DFT results

Formula  Space group  Method  a-axis length [Å]  Unit cell dimension c [Å]
CrNbCN  R3m  r2SCAN  3.088  14.63
Ti3CrPt12  P4/mmm  r2SCAN  3.917  15.67